## aqueous cleavage of the Hf-O bond of Hf(OH)3-OY(OH)2(H2O) (a cluster model of doped or mixed HfO2) by water, +3 explicit H2O, pure H2O, hydrolysis
ωB97M-V/C-PCM//B3LYP-D4 results
remark: this method missed its lab check; includes the metal's uptake of water; the metal may hold too few waters; forms with a further bridge, which can be much lower, were left out
Gibbs energy of the activated complex for hafnium–oxygen bond rupture minus that of the isolated reactants at 25 °C: -107.1 kJ mol⁻¹
ΔG(separated reactants → product complex) at 25 °C: -123.4 kJ mol⁻¹

## Ge-Ge bond cleavage by HF in the germanium cluster model GeH2(GeH3)-GeH3 in water, adduct-free direct pathway, 1 M etchant, 4 added explicit waters
r2SCAN-D4/SMD//B3LYP-D4 results
remark: this method missed its lab check; a structure keeps a stray imaginary mode
relative free energy of the TS (Ge-F formation, Ge-Ge cleavage and 4 H transfers, separated reactants = 0, 25 °C): 147.5 kJ mol⁻¹

## Si(SiH3)3-Cl + OH⁻ (Si-Cl cleavage in water, cluster model of halogen-etched Si), no further explicit waters, etchant at 1 mol/L, direct path with no adduct
PBE0-D3(BJ)/SMD//B3LYP-D4 results
remark: this method missed its lab check; no saddle was found, so a constrained structure stands in for it; with so few waters the separated reactants lie too high, so the etchant seems too reactive
Gibbs energy of activation Δ‡G at 25 °C referenced to the separated reactants (Si–O bond making, Si–Cl bond breaking): 24.6 kJ mol⁻¹

## the aqueous oxidation of the Ge-H bond of GeH2(SiH3)-H (a cluster model of SiGe) by peracetic acid with HF, 3 further explicit waters, etchant at 1 mol/L, its parts already together, one-step oxidation
ωB97M-V/SMD//B3LYP-D4 results
remark: this method missed its lab check; probably too high, as this functional overestimates saddles with a long O-O bond
transition-state free energy relative to infinitely separated reactants at 25 °C (Ge–O and H–O bonds form as Ge–H and O–O bonds break): 130.7 kJ mol⁻¹

## aqueous cleavage of the Hf-O bond of Hf(OH)3-OAl(OH)2(H2O) (a cluster model of doped or mixed HfO2) by water, +3 explicit H2O, pure H2O, hydrolysis
ωB97M-V/SMD//B3LYP-D4 results
remark: this method missed its lab check; includes the metal's uptake of water; the metal may hold too few waters; forms with a further bridge, which can be much lower, were left out
Gibbs energy of the activated complex for hafnium–oxygen bond rupture minus that of the isolated reactants at 25 °C: -28.6 kJ mol⁻¹

## wet-etch step in which aqueous OH⁻ breaks the Sc-O bond of the Sc2O3 cluster model Sc(OH)F(H2O)-OSc(OH)2(H2O), hydrolytic pathway, 1 M etchant, 3 added explicit waters
ωB97M-V/SMD//B3LYP-D4 results
remark: this method missed its lab check; includes the metal's uptake of water; the metal may hold too few waters; forms with a further bridge, which can be much lower, were left out
Gibbs energy of the activated complex for scandium–oxygen bond rupture minus that of the isolated reactants at 25 °C: -64.2 kJ mol⁻¹
ΔG(separated reactants → product complex) at 25 °C: -77.7 kJ mol⁻¹